Crystal, Symmetry, Theory, Result
Ni6Sn2B, Fm-3m, DFT-r2SCAN, average Bader charge of Ni -0.15 e; average Bader charge of Sn 0.55 e; average Bader charge of B -0.21 e
NbRuZn4, F-43m, DFT-r2SCAN, density of states at the Fermi energy 0.47 per eV per atom